Within r2SCAN ΔSCF on r2SCAN+rVV10 geometries, a surface Al atom (bonded to 4 O, and to F of the adsorbate; 2.4 Å below the adsorbate-free surface's top heavy atom) beside intact adsorbed HF on bare amorphous Al2O3 substrate (coverage 0.90 per nm²) (remark: its lab check passed, but had no case like this; one small patch, and a learned potential made the glass; at best metastable, as a reacted form is lower) is found to have an Al 2p3/2 core-level shift with respect to the substrate line of 0.58 eV, an initial-state contribution to the Al 2p3/2 core-level shift relative to the substrate peak of 0.39 eV and an Al 2p3/2 final-state shift vs. the substrate line of 0.19 eV.
A surface Al atom (bonded to 6 Ru and 2 Al, and to O of the adsorbate; level with the adsorbate-free surface's top heavy atom) beside reacted SOCl2 (split into OS (on Al and Ru) and 2 × Cl (on Al and Ru)) on bare RuAl(110) (coverage 1.00 per nm²) was studied in PBEsol ΔSCF on r2SCAN+rVV10 geometries (remark: its lab check passed, but had no case like this; other products may be lower), where its Al 2p3/2 core-level shift with respect to the substrate line equals 0.62 eV.
Within r2SCAN ΔSCF on r2SCAN+rVV10 geometries, a surface Al atom (bonded to 3 N, and to Cl of the adsorbate; level with the adsorbate-free surface's top heavy atom) beside reacted MoO2Cl2 (split into ClMoO2 (on Al and N) and Cl (on Al)) on AlN(10-10) (clean surface) (coverage 1.08 per nm²) (remark: its lab check passed, but had no case like this; other products may be lower) is found to have an Al 2p3/2 core-level shift with respect to the substrate line of 0.74 eV, an initial-state contribution to the Al 2p3/2 core-level shift relative to the substrate peak of 0.64 eV and an Al 2p3/2 final-state shift vs. the substrate line of 0.10 eV.